## Ta4Nb3 in P6/mmm
AM05 results
remark: doubtful: it includes the strain energy of another functional's geometry
ΔEf: 0.15 eV atom⁻¹

## Ir4P4STe3 in #146
DFT-PBEsol results
ΔEf: -0.56 eV atom⁻¹

## GeTiW in #129
DFT-PBEsol results
ΔEf: -0.07 eV atom⁻¹

## TiWCu in P4/nmm
PET-OMat-S (machine-learned potential) results
ΔEf: -0.13 eV atom⁻¹